First-principles data

r2SCAN+D3(BJ) gives C8H8BrNO2 (space group P21) (at 4 GPa) (remark: without LO-TO splitting) a highest zone-center phonon of 3622 cm⁻¹. PBEsol predicts that tetragonal VHfSb (space group I4/mmm, #139) (remark: without LO-TO splitting) has a highest zone-center phonon of 302 cm⁻¹. rVV10 gives C8H10 (space group Pbca) (-1.5% biaxial strain in the (100) plane) (remark: without LO-TO splitting) a highest zone-center phonon of 3340 cm⁻¹. r2SCAN gives monoclinic AlLa4SiNO8 (space group P2_1/c, #14) (remark: without LO-TO splitting) a highest zone-center phonon of 1063 cm⁻¹.